DFT results

- intermetallic GdCuAl (P-62m): r²SCAN width of the hyperbolic region 0.00 eV, average interband dielectric loss factor ε″ over the 800–2500 nm band 33
- PrCuGe2 (praseodymium copper germanide) (Cmcm): r²SCAN width of the hyperbolic region 0.00 eV, average interband dielectric loss factor ε″ over the 800–2500 nm band 40
- In5Pb3 (P4/mmm): r²SCAN width of the hyperbolic region 0.00 eV, average interband dielectric loss factor ε″ over the 800–2500 nm band 55
- intermetallic Pd2PtBi4 (R-3m): r²SCAN width of the hyperbolic region 0.00 eV, average interband dielectric loss factor ε″ over the 800–2500 nm band 45
- AuBi2Se (gold bismuth selenide) (R-3m): r2SCAN+rVV10 width of the hyperbolic region 0.00 eV, average interband dielectric loss factor ε″ over the 800–2500 nm band 38
- Zr2NbIr (P4/mmm): r²SCAN width of the hyperbolic region 0.00 eV, average interband dielectric loss factor ε″ over the 800–2500 nm band 49
- intermetallic ScMg3Ir8 (P3m1): r²SCAN width of the hyperbolic region 0.00 eV, average interband dielectric loss factor ε″ over the 800–2500 nm band 45
- AuSc6S4 (gold scandium sulfide) (Cmcm): r²SCAN width of the hyperbolic region 0.00 eV, average interband dielectric loss factor ε″ over the 800–2500 nm band 30
- intermetallic Ni3Pt (Pmm2): r²SCAN width of the hyperbolic region 0.00 eV, average interband dielectric loss factor ε″ over the 800–2500 nm band 48
- HoRh3B2 (P6/mmm): r²SCAN width of the hyperbolic region 0.00 eV, average interband dielectric loss factor ε″ over the 800–2500 nm band 32
- intermetallic BaAu2Zn2 (I4/mmm): r²SCAN width of the hyperbolic region 0.00 eV, average interband dielectric loss factor ε″ over the 800–2500 nm band 28
- intermetallic Mg3Pt4Ga4 (Immm): r²SCAN width of the hyperbolic region 0.00 eV, average interband dielectric loss factor ε″ over the 800–2500 nm band 50
- intermetallic ThZn3Ga (I4mm): r²SCAN width of the hyperbolic region 0.00 eV, average interband dielectric loss factor ε″ over the 800–2500 nm band 29
- HgBiAs (mercury bismuth arsenide) (Cmcm): r2SCAN+rVV10 width of the hyperbolic region 0.43 eV, average interband dielectric loss factor ε″ over the 800–2500 nm band 84
- intermetallic Ca2Zn5Sn (Cmcm): r²SCAN width of the hyperbolic region 0.00 eV, average interband dielectric loss factor ε″ over the 800–2500 nm band 42
- intermetallic PtCuAl (Fdd2): r²SCAN width of the hyperbolic region 0.13 eV, average interband dielectric loss factor ε″ over the 800–2500 nm band 30